DFT results

1. germanium(II) telluride (GeTe) in Pnma, No. 62, (100) face, 18.0 Å slab: PBE+SOC (remark: doubtful: it includes the strain energy of another functional's geometry) surface formation energy 0.15 J m-2